Computed values

crystal & case & method & rise of the SiBr (at 77.08 fs) [Å] & rise of the SiBr (at 90.42 fs) [Å] & rise of the SiBr (at 103.6 fs) [Å] \\
\hline
bromine-modified silicon (100) (starting surface: clean, p(2×2) asymmetric dimers, amount added: 3.4 atoms/nm²) & recoil ejection of SiBr from the surface, kick along the outward normal to the group SiBr as a whole, which has 3 Si-Si bonds to the surface and whose Si lies 2.08 Å below the highest atom, 1.18 nm² cell at 0 K, one trajectory after a recoil of 17.28 eV & r²SCAN molecular dynamics & 3.54 & 4.05 & 4.55 \\